- SrIrGa [Imma]: r2SCAN meta-GGA net spin moment 0.00 μB per atom
- TiNb2Au [Ama2]: r2SCAN meta-GGA net spin moment 0.00 μB per atom
- NaCrGe2O6 [C2/c]: r2SCAN+U (remark: the magnetic order is undecided) net spin moment 0.30 μB per atom
- Rb2HgS2 [Pa-3]: r2SCAN+rVV10 net spin moment 0.00 μB per atom
- CaVS2 [R-3m]: r2SCAN meta-GGA net spin moment 0.00 μB per atom
- BaZrS3 [Cmc21]: r2SCAN meta-GGA net spin moment 0.00 μB per atom
- Cs3TaS4 [Cmc21]: r2SCAN meta-GGA net spin moment 0.00 μB per atom
- Rb2FeAuF6 [Fm-3m]: r2SCAN+U net spin moment 0.00 μB per atom
- Cd2P2O7 [C2/m]: r2SCAN meta-GGA net spin moment 0.00 μB per atom
- CsCu2H3 [Cmcm]: r2SCAN meta-GGA net spin moment 0.00 μB per atom
- Na2LiGdBr6 [R3]: r2SCAN+rVV10 (remark: the magnetic order is undecided) net spin moment 0.70 μB per atom
- Cs2SeF6 [Fm-3m]: r2SCAN meta-GGA net spin moment 0.00 μB per atom